Simulation summary

With r²SCAN, we obtain for InAsS4 (space group I-4) a heat of formation of -0.3 eV/atom.
Calculations on Mn3Al2Ge (space group C2/m) with r²SCAN yield a heat of formation of -0.2 eV/atom.
With r²SCAN, we obtain for Cu2PSe3 (space group C2/m) a heat of formation of -0.1 eV/atom.
With r²SCAN, we obtain for Sr2CdZn3 (space group Cm) a heat of formation of -0.3 eV/atom.
With r²SCAN, we obtain for V5Sb4 (space group I4/m) a heat of formation of -0.2 eV/atom.
Calculations on titanium(II) telluride (space group P63/mmc) with r2SCAN+rVV10 yield a heat of formation of -0.8 eV/atom.
Calculations on LuBi8In3Nb4O28 (space group P2/m) with HSE06 yield a heat of formation of -1.9 eV/atom.
Calculations on Ba4Ga3Si (space group Pmm2) with r²SCAN yield a heat of formation of -0.5 eV/atom.
With r²SCAN, we obtain for FeGaGe (space group Fddd) a heat of formation of 0.0 eV/atom.
Calculations on Pt7Cd (space group Fm-3m) with r²SCAN yield a heat of formation of -0.1 eV/atom.
As measured, W2N (Fm-3m) has a formation enthalpy of -17.2 kcal/mol, or -0.249 eV/atom (298 K). With r2SCAN+rVV10, we obtain for ditungsten nitride (space group P63/mmc) a heat of formation of -0.3 eV/atom.
Calculations on Ba2CaBi2 (space group Cmc21) with r2SCAN+rVV10 yield a heat of formation of -1.2 eV/atom.
With HSE06, we obtain for scandium orthoaluminate perovskite a heat of formation of -3.4 eV/atom.
Calculations on BeGeN2 (space group Pna21) with r2SCAN+rVV10 yield a heat of formation of -0.8 eV/atom.
Calculations on Ag2HgSiSe4 (space group Pmn21) with r2SCAN+rVV10 yield a heat of formation of -0.3 eV/atom.
Calculations on zirconium diphosphide (space group Pnma) (spin polarisation off) with r²SCAN yield a heat of formation of -1.1 eV/atom.